DFT results

* NiAl in Pm3̄m, Si in solid solution, rich limits set by the pure elements or spontaneous vacancies, ignoring other compounds: RPBE on r2SCAN geometries (remark: the same calculation in r2SCAN missed its lab check; this route is in doubt) equilibrium Ea for Ni-vacancy-assisted diffusion from the ground-state site, Ni-rich 5.62 eV, activation energy for Al-vacancy-mediated diffusion at equilibrium under Ni-rich conditions, referenced to the most stable site 2.39 eV, activation energy for Ni-vacancy-mediated diffusion at equilibrium under Al-rich conditions, referenced to the most stable site 2.50 eV, equilibrium Ea for Al-vacancy-assisted diffusion from the ground-state site, Al-rich 3.43 eV